DFT results

zinc-blende GaAs [F-43m], Zn on Ga's site next to a vacancy of As by DFT-HSE06 (remark: the host may rearrange around Zn_Ga–v_As(-2)) => trap level Et − Ev (0/2−) 1.12 eV, trap depth Ec − Et (0/2−) 0.23 eV
tetragonal AgZn2AlTe4 (silver zinc aluminum telluride) [I-42m], Li at the Zn position by DFT-HSE06 => trap level Et − Ev (0/1−) 0.05 eV, trap depth Ec − Et (0/1−) 2.03 eV
diamond cubic Si, F–F complex (F_i–F_i) by DFT-r2SCAN => binding energy of the complex for F_i (q = +1) + F_i (q = +1) -> (F_i-F_i) (q = +2) (energy cost of separating the pair) -0.15 eV, binding energy of the complex for F_i (q = -1) + F_i (q = +1) -> (F_i-F_i) (q = 0) (energy cost of separating the pair) 1.46 eV
diamond (C), B–Al complex (B_C–Al_C) by DFT-HSE06 => trap level Et − Ev (1+/0) 0.04 eV, trap depth Ec − Et (1+/0) 5.26 eV, trap level Et − Ev (0/1−) 2.23 eV, trap depth Ec − Et (0/1−) 3.08 eV, trap level Et − Ev (1−/2−) 4.11 eV, trap depth Ec − Et (1−/2−) 1.20 eV
orthorhombic SrSc2O4 (strontium scandium oxide) [Cmcm], (001) surface, top layer O, then Sc, from the bulk band edges by DFT-r2SCAN => electron affinity χ 2.8 eV
Ti5Si0.75Ga2.25 [P63/mcm], random-alloy phase by DFT-r2SCAN => ΔE_mix -2.9 meV atom⁻¹, enthalpic interaction parameter -0.041 eV per shared site, total spin moment per atom 0.14 μB per atom, ρ 5.36 g cm⁻³, volume expansion relative to Vegard's rule -0.1 %
B2 CoTi, (111) surface, top layer a half-occupied layer of Co, then Ti by DFT-r2SCAN => m_loc of the uppermost Co sites 0.32 μ_B
orthorhombic intermetallic SrRh2Ga2 [Fddd], gold dissolved at low concentration by DFT-r2SCAN (remark: it replaces Rh; with a chemical potential of -1.02 eV for the replaced atom) => solution energy relative to the elemental solute -0.23 eV
zinc-blende ZnS [F-43m], Na on Zn's site next to a vacancy of S by DFT-HSE06 => metastable trap level Et − Ev (1+/0) 2.22 eV, metastable trap depth Ec − Et (1+/0) 1.15 eV, metastable trap level Et − Ev (0/1−) 1.59 eV, metastable trap depth Ec − Et (0/1−) 1.78 eV
CuGaTeSe [Cc], (010) surface, ending in Cu over GaTeSe by r²SCAN+rVV10 => specific surface energy 0.5 J/m^2
rock-salt SrSe [Fm-3m], Y on Sr's site, in the growth that favours it most by r²SCAN+rVV10 with HSE06 band edges (remark: further charges may be stable) => formation energy in the +1 charge state with the Fermi level at the valence band maximum -2.46 eV, formation energy in the 0 charge state with the Fermi level at the valence band maximum 0.54 eV
Sm3FeAlS7 [P63], (10-10) surface, ending in half a plane of Fe over 2 S by DFT-r2SCAN (remark: 4f moments left out) => m_loc of the uppermost Fe sites 3.07 μ_B
trigonal ScSiTe3 [P-31m], (0001) surface, top layer 3 Te, then Si, from the bulk band edges by r²SCAN+rVV10 => IP 5.7 eV
monoclinic Cu2MgSSiTe3 [Cm], (11-1) surface, top layer a half-occupied layer of Mg, then S and, on the other side, top layer a half-occupied layer of Mg, then Te by r²SCAN+rVV10 => γ_avg 0.57 J/m^2, isotropic part of the mean tensile surface stress -0.3 N/m
BaMnFeF7 [P21/c], (011) surface, ending in F over F, half a plane of F and BaFeF, from the bulk band edges by DFT-HSE06 => IP 7.0 eV
rhombohedral As4HgIn4Se [R3m], (11-20) surface, top layer As4HgIn4Se, then As4HgIn4Se by r²SCAN+rVV10 => specific surface energy 0.6 J/m^2
Mo(S0.1165Te0.8835)2 [P63/mmc], random-alloy phase by DFT-HSE06 => calculated E_gap 1.3 eV
monoclinic BaClN3 [P21/m], (001) surface, top layer N, then 2 N by DFT-r2SCAN => filled surface-state position with respect to the VB maximum 0.29 eV, scalar surface stress ½ Tr f (positive if tensile) 0.6 N/m
InGaZnO4 [P2/m], F on O's site next to N on O's site, an ordered alloy by PBE0 (remark: the host may rearrange around N_O(+2)) => binding energy of the complex for F_O (q = +1) + N_O (q = +2) -> (F_O-N_O) (q = +3) (energy cost of separating the pair) -0.68 eV
rhombohedral K3Ag3As2 (potassium silver arsenide) [R-3m], Mn at the Ag position by DFT-HSE06 => trap level Et − Ev (1+/0) 0.97 eV, trap depth Ec − Et (1+/0) 0.67 eV
tetragonal Ag2AsCuS4 [I-4], (101) surface, top layer a half-occupied layer of Ag, then S and Cu, from the bulk band edges by DFT-HSE06 => IP 5.8 eV
orthorhombic O9P2Th2 [Cmce], F at the O position, Wyckoff position 4a at (0, 0, 0), chemical potentials most favourable to the defect by r²SCAN with HSE06 band edges (remark: further charges may be stable) => formation energy (EF = Eg/2) -0.18 eV
orthorhombic BaVN2 (barium vanadium nitride) [Cmce], (041) surface, top layer Ba, then a half-occupied layer of N and 2 N by DFT-r2SCAN => work function Φ 1.9 eV
Na2NiCrF7 [Imma], (110) surface, ending in half a plane of F over F and 2 F, from the bulk band edges by r²SCAN+U => IP 7.4 eV
orthorhombic As3LaSi [Pna21], (110) surface, top layer La, then LaAs, from the bulk band edges by DFT-HSE06 => IP 4.4 eV
tetragonal NbP (niobium phosphide) [I41md], rhodium dissolved at low concentration by DFT-r2SCAN (remark: it replaces Nb; with a chemical potential of -2.11 eV for the replaced atom) => solution energy relative to the elemental solute 0.19 eV
inverse spinel MgGa2O4 [Imma], Ce on Mg's site by r²SCAN with HSE06 band edges (remark: further charges may be stable) => PL FWHM (300 K, hole capture, initial charge +1) 0.64 eV
hexagonal CdS (cadmium sulfide) [P63mc], S-on-Cd antisite defect, Wyck. 2b, frac. coords. 1/3 2/3 0.17 by r²SCAN+rVV10 with HSE06 band edges => number of singly occupied orbitals in the +2 charge state 0.00, number of singly occupied orbitals in the +1 charge state 1, number of singly occupied orbitals in the 0 charge state 0.00, number of singly occupied orbitals in the -1 charge state 1, number of singly occupied orbitals in the -2 charge state 0.00
orthorhombic intermetallic V6ZnAl5 [Immm], (011) surface, top layer V, then Al and V by DFT-r2SCAN => work function Φ 3.9 eV
monoclinic intermetallic Zr4Co2In5 [P2/m], (100) surface, top layer a half-occupied layer of In, then In and Zr by DFT-r2SCAN => work function Φ 4.5 eV
monoclinic ordered Hf0.5Zr0.5O2 [Pc], Sr–Sr complex (Sr_Hf–Sr_Hf), ordered alloy structure by DFT-HSE06 => net spin moment at charge -2 0 μ_B
double perovskite Ba2O6TaY [Fm-3m], Y vacancy defect, under the most favorable growth conditions for the defect by r²SCAN with HSE06 band edges (remark: The perfect crystal gains by a distortion that a defect or a carrier set off in another calculation, so it is probably unstable at 0 K, and these numbers are for the undistorted form) => formation energy in the 0 charge state with the Fermi level at the valence band maximum 4.20 eV, formation energy in the -1 charge state with the Fermi level at the valence band maximum 6.15 eV, formation energy in the -3 charge state with the Fermi level at the valence band maximum 7.74 eV